First-principles data

compound  space group  theory  volume [Å³/atom]
trigonal TiHf4S5Se5  P3m1, no. 156  rVV10  24
monoclinic HgCdTl4S4  P2/m, no. 10  DFT (r2SCAN)  29